Simulation summary

YCu₄Al (Cmmm, No. 65); r²SCAN; mass density 6.80 g/cc; energy above the convex hull of competing phases -8 meV per atom; density of states at the Fermi energy 0.47 per eV per atom
FeOCl (P-3m1); r²SCAN+rVV10; mass density 3.72 g/cc; cohesion energy 4.35 eV per atom [expt.: FeOCl (Pmmn): density 3.606 g/cm³ (single crystal, X-ray density)]